crystal, case, functional, remark, segregation energy from a substitutional site in bulk TiSi2 (negative if bound) [eV]
Mn substituting for Ti at the (113) twin boundary in C54 TiSi2, "substituting for Ti 1.2 Å from the boundary plane, one solute atom per 0.72 nm², with a the shortest axis and c the longest", r²SCAN, not checked against measurements, -0.98